First-principles data

Li2TaNbO6 (Pmm2) | PBEsol | density ρ 5.163 g/cm³ | mean nearest-neighbour (NN) spacing 1.935 Å | unit cell dimension a 3.913 Å | b 7.826 Å | lattice parameter c 4.030 Å | mean distance d_avg of the 12 nearest atoms from the Li site 2.686 Å
rhombohedral Co3NiGeSi3 (R3, no. 146) | PBE | cell volume per atom 11.4 Å³/atom
beta-NaS | GW (G0W0@PBEsol) | theoretical smallest direct gap 2.811 eV
tetragonal sodium lithium mercury telluride (NaLiHgTe2) (P-4m2, no. 115) | PET-MAD-S 1.6 (machine-learned potential) | E_f -0.67 eV per atom